Calculated properties

Compound & Space group & Case & Theory & Remark & Result \\
\hline
trigonal InGaAlSb3 & P3m1 & - & PBEsol+D3 & doubtful: it includes the strain energy of another functional's geometry & ΔEf -0.1 eV/atom \\
tetragonal Ta2Mo & I4/mmm & (110) slab, film thickness 4.5 Å & r2SCAN+SOC & - & calculated band gap Eg 0.0 eV \\
scheelite-type barium tungstate & - & Ce_{W} center, 1 of 4 replaced & TASK & - & calculated largest Eg near the Fermi energy 2.587 eV; calculated electronic gap between occupied and empty levels 0.260 eV \\
cubic Ba2SnTiO6 & Fm-3m & neutral V_{O} center, 40-atom supercell, referenced to the pure elements & r2SCAN+rVV10 & doubtful: it includes the strain energy of another functional's geometry & defect formation energy 4.7 eV \\
Mn5Si3-type Zr5Si3 & P63/mcm & In_{Zr} center (15-fold site), 1 of 20 replaced & DFT (PBEsol) & - & DOS near EF (about ±0.4 eV) 0.555 states/eV per atom \\
NiAl12 & Im-3 & (001) surface, 7.5 Å film & DFT (PBEsol) & - & surface energy γ 1.1 J/m2 \\
hexagonal Y3PtAl3Ge2 & P-62m & - & r2SCAN+SOC & - & DOS near EF (about ±0.4 eV) 0.378 states/eV per atom \\
hexagonal ScPd2Ga & P63/mmc & (11-20) slab, film thickness 10.6 Å & DFT (PBEsol) & - & DOS near EF (about ±0.2 eV) 0.599 states/eV per atom \\